Q: What does PBEsol give for the band of the antisymmetric Si-O stretch of O bonded to two Si (one mode per cell) at the reacting site before the step O-SiMe3* + SiH2Cl2 → O-SiH2Cl* + SiMe3Cl (earlier: SiMe3(NMe2) binds at O-H and loses NMe2 as HNMe2) on α-cristobalite SiO2(101) surface with 4.9 single silanol groups per nm² (1.6 nm² per periodic cell)?
A: The average length of the stretching bonds is 1.637 angstrom.